Calculated properties

Calculations on La$_{2}$YScO$_{8}$ (Cm) with LC-ωPBE+SOC yield an energy of mixing ΔE$_{mix}$ (reference states: LaYO$_{4}$ and LaScO$_{4}$, both in space group Cm) of 2.479 meV/atom.